Simulation summary

| Crystal | Theory | Remark | Result |
|---|---|---|---|
| one Se atom on free-standing graphene with a divacancy whose 4 rim atoms each carry one H | r²SCAN+rVV10 | r2SCAN+rVV10 missed the one such barrier measured | relative energy ΔE at the permeation TS (vs. free atom) 1.02 eV |
| individual Zr atom on a free-standing 1H-WS2 monolayer in which O occupies one S site of the upper S plane | HSE06+rVV10 on r²SCAN+rVV10 geometries | the same calculation in r2SCAN+rVV10 missed its lab check | E_TS (through-sheet penetration, free atom = 0) -0.13 eV; saddle-point energy for permeation through the sheet, relative to an adatom on the pristine sheet 2.22 eV |
| one V atom on free-standing monolayer 1H-WSe2 with O in place of one Se of the upper face | r²SCAN+rVV10 | this method missed its lab check; the path crosses beside the opening | E_TS (through-sheet penetration, free atom = 0) -0.12 eV; ΔE_TS for passing through the sheet (ref. bulk V) 4.79 eV; saddle-point energy for permeation through the sheet, relative to an adatom on the pristine sheet 1.42 eV |